Computed values

Q: What does revPBE give for SiC3O8 [P3m1, no. 156] (remark: doubtful: it includes the strain energy of another functional's geometry)?
A: The ΔHf is -1.02 eV atom⁻¹.